Q: What does PBE give for KO3Br(11-20) [R3m, no. 160] (12.1 Å slab)?
A: The surface energy per unit area is 0.11 J/m².

Q: What does PBE give for lithium niobate-type FeTiO3?
A: The computed largest energy gap near the Fermi level is 0.789 eV and the computed HOMO-LUMO energy gap ΔEHL is 0.085 eV.

Task: estimate the MACE-MPA-0 (machine-learned potential) result for IrMo2TiO8 [P2/m, no. 10].
Answer: volume 11.6 Å^3/atom

Task: estimate the LDA result for Ni2CoMn(110) [Pmmm, no. 47] (5.9 Å slab) (remark: not the ground state).
Answer: mean distance to the closest neighbouring atom 2.382 Å, film thickness (nucleus to nucleus) 4.291 Å and minimum atomic pair distance r_min 2.362 Å

Q: What does SevenNet-0 (machine-learned potential) give for a substitutional zinc impurity at the lithium site (Zn_Li) in Ga2RuLi [Fm-3m, no. 225] (site fraction 1/8)?
A: The ΔE_sub is 0.89 eV.

Task: estimate the LDA result for a sheet of ScGe2SbS5 [P3m1] (1 layer) (remark: doubtful).
Answer: electron affinity (EA) 5.90 eV

Q: What does r2SCAN give for Hf4ZrTiN6 [Cm]?
A: The electronic density of states near the Fermi level (within about 0.4 eV) is 0.338 states/eV per atom.

Q: What does PBEsol give for GeSnO4(010) [Cmmm, no. 65] (6.6 Å slab)?
A: The electron affinity (EA) is 6.92 eV.

Q: What does PBE give for TiSiO4 [C2]?
A: The lattice parameter a is 5.620 Å, the lattice parameter b is 9.735 Å, the lattice parameter c is 9.128 Å and the interaxial angle β in the conventional cell is 90.00 deg.

Task: estimate the MACE-MPA-0 (machine-learned potential) result for HfGeSi2N4O2 [P1, no. 1].
Answer: bulk modulus K 86 GPa

Q: What does HSE06 give for a substitutional cadmium impurity at the gallium site (Cd_Ga) (site 4 of 4) in a sheet of Ga4Se3S (site fraction 1/16) (remark: doubtful)?
A: The electron affinity (EA) is 5.40 eV.

Q: What does vdW-DF-C09 give for TaTiSi4 [F222, no. 22]?
A: The electronic density of states near the Fermi level (within about 0.4 eV) is 0.289 states/eV per atom.

Task: estimate the PBE0@PBE result for a two-dimensional (2D) nanosheet of CdPbTe2 [R3m, no. 160] (1-layer).
Answer: computed bandgap 2.34 eV

When undoped BN (cubic, F-43m) is measured, the band gap is 6.5 eV.
Q: What does HSE06 give for a neutral N vacancy in BN [F-43m] (32-atom cell)?
A: The computed largest energy gap near the Fermi level is 4.029 eV, the computed HOMO-LUMO energy gap ΔEHL is 0.000 eV, the total spin magnetic moment of the cell is 1 Bohr magnetons and the largest atomic spin magnetic moment is 0.065 Bohr magnetons.

Task: estimate the PBEsol result for Sn2CGe [Pmn21, no. 31].
Answer: lattice parameter a 3.888 Å, lattice parameter b 7.987 Å and lattice parameter c 5.510 Å

Q: What does PBE+D3 give for Ga3Al2PAs4 [Cm] (remark: doubtful: it includes the strain energy of another functional's geometry)?
A: The enthalpy of formation is -0.42 eV per atom.

Q: What does PBE give for the (110) surface of diamond-cubic Ge [Fd-3m] (8.0 Å film, hydrogen-capped)?
A: The IP is 4.43 eV.

Task: estimate the PBE result for a two-dimensional (2D) nanosheet of Ta3Te2S4.
Answer: electronic density of states near the Fermi level (within about 0.4 eV) 0.463 states/eV per atom

Task: estimate the r²SCAN+rVV10 result for β-BiKS2(11-20) (6.1 Å slab).
Answer: IP 4.34 eV

Task: estimate the MACE-MPA-0 (machine-learned potential) result for CdMg2Se2S [Cmc21, no. 36].
Answer: speed of sound (shear waves, polycrystal) 2.116 km/s and Debye temperature derived from elastic moduli 236.5 K

Q: What does PBE give for EuGe2(11-20) [P6/mmm, no. 191] (4.4 Å slab) (remark: doubtful)?
A: The electronic density of states near the Fermi level (within about 0.2 eV) is 1.196 states/eV per atom and the spin polarization P close to the Fermi level is 54.50 %.

Task: estimate the r2SCAN result for a neutral Ti vacancy in TiVGe4 [F222] (36-atom cell).
Answer: average outward breathing displacement of the defect's nearest neighbours -0.072 Å and largest displacement magnitude among host-lattice atoms 0.159 Å

Q: What does PBE give for B substituting for Ga in InGaN2 [P3m1] (1 in 9)?
A: The lattice parameter a is 3.361 Å, the lattice parameter c is 5.517 Å, the mean dopant–neighbour distance over the 4 closest atoms is 1.707 Å and the lattice volume change on a per-atom basis is -2.921 %.

Task: estimate the PBEsol result for a substitutional arsenic impurity at the selenium site (As_Se) in a sheet of NbHfSeSTe2 (site fraction 1/6).
Answer: electron work function 4.81 eV